First-principles data

β-Ni₄Mo, +3% biaxial strain in the (001) plane, other dimensions held by SevenNet-0 (machine-learned potential) → lowest optical phonon at the zone centre (negative if imaginary) 142.0 cm⁻¹